{"compound": "V₄AuC₂S", "space_group": "P-6m2, #187", "system": "neutral sulfur-on-gold antisite defect, 32-atom cell, μi = μi(pure element)", "method": "WC", "remark": "doubtful: it includes the strain energy of another functional's geometry", "formation energy E_f [eV]": -0.45}
{"compound": "Ag₂Cu₂Al", "space_group": "P3m1, #156", "method": "EAM (force field)", "c44 [GPa]": 26.39, "νH": 0.370}